According to Boltzmann equation in PET-OMAD (on a structure that the potential relaxed and DFT didn't), the gallium aluminum bismuth antimonide GaAlBiSb (R3m) (temperature: 300, grain: 50) has a phonon MFP at 50% of cumulative κL at 300 K from the Boltzmann transport equation with an MLIP of 127.1 nm and an average lattice thermal conductivity at 300 K for a grain size of 50 nm (BTE, machine-learning potential) of 3.9 W/m-K.

At the Boltzmann equation in PET-MAD (on a structure that the potential relaxed and DFT didn't) level, the bismuth rhodium oxide BiRhO3 (R3c) (temperature: 300) shows a phonon MFP at 50% of cumulative κL at 300 K from the Boltzmann transport equation with an MLIP of 80.8 nm.